Computed values

Compound & Case & Theory & Remark & Result \\
\hline
OH-terminated α-cristobalite SiO$_2$(101) (4.9 single silanols/nm²) & etch step (*O)3Si(OH) + H2O(g) + H2O(g) → (*O)2Si(OH)2 + *OH + H2O(g) (H2O breaking the Si-O back bond, with a second H2O as the proton's relay), 1.63 nm² surface cell & transition-state theory on RPBE//r2SCAN+rVV10 & r2SCAN+rVV10 missed its lab check on barriers; a higher saddle may lie on the way; the products lie above the transition state & log10 of the rate constant of crossing the barrier in s⁻¹ (from the adsorbed state, 25 °C) -17.9; log10 of the rate constant of crossing the barrier in s⁻¹ (from the adsorbed state, 250 °C) -5.0; log10 of the rate constant of crossing the barrier in s⁻¹ (from the adsorbed state, 600 °C) 1.9 \\
the reaction Mo((CH3)3CN)2* → Mo(CH3C(CH2)(CH3)N)((CH3)3CN)* + H* on Mo(110) & - & r2SCAN+rVV10//rev-vdW-DF2 & the same calculation in rev-vdW-DF2 missed its lab check; a ligand is bound by another atom than usual & activation barrier from the adsorbed reactant 0.65 eV \\
p(2×2) asymmetric-dimer structure of clean Ge(100) & reaction SiH2Cl2 → SiH2Cl* + Cl*, 1.28 nm² supercell & rev-vdW-DF2//r2SCAN+rVV10 & not checked against measurements & reaction energy (from the separated reactants to the adsorbed products) -1.14 eV \\
adsorbed indium cluster of 4 atoms on graphene & adsorbed without reacting with the surface & r2SCAN+rVV10 & this method missed its lab check & energy of the heaped or upright form less the flat-lying form 0.42 eV \\
pre-reactive complex for gas-phase ligand exchange between AlH(CH$_3$)$_2$ and Al(C$_2$H$_5$)$_3$ to form AlH(C$_2$H$_5$)(CH$_3$) and Al(C$_2$H$_5$)$_2$(CH$_3$) & in the singlet electronic state & r2SCAN-D4//ωB97X-D3(BJ) & not checked against measurements & enthalpy at 298 K relative to the separated reactants -127.9 kJ/mol \\
amorphous In-Ga-Zn-O (In:Ga:Zn = 2:1:2) & In atom (with a share of the trapped electrons; neighbours O at 2.14, 2.28 and 2.50 Å; nearest metal Zn at 2.94 Å; 2.51 Å from the defect) at an O vacancy holding one H (charge -1; as H on metal; the missing O was bonded to 1 In, 1 Ga and 1 Zn; nearest metals Ga at 1.8 Å, Zn at 2.0 Å, In at 2.5 Å, Zn at 3.0 Å and Zn at 3.3 Å) & HSE06 on r2SCAN geometries & such values missed their lab check, which had only other elements; a learned potential made the glass; it may ionize in a larger cell; metals trap two of the electrons, and in HSE06 such forms are almost never as stable as charge +1; includes a lasting rearrangement of the glass & quadrupole coupling C_Q of ¹¹⁵In -302 MHz; field-gradient asymmetry η 0.85 \\
gas-phase dissociative ionization e⁻ + Si(NMe2)2(OEt) → Si(NMe2)2 + OEt⁺ (rearranged) + 2 e⁻ & - & PBE0-D3(BJ)//ωB97X-D3(BJ) & not checked against measurements & thermochemical threshold energy at 0 K 9.25 eV \\
the gas-phase dissociative electron attachment e⁻ + RhCp(CO)(PH3) → Rh(CO)(PH3) + Cp⁻ & - & r2SCAN-D4//ωB97X-D3(BJ) & not checked against measurements & thermochemical threshold energy at 0 K 1.98 eV \\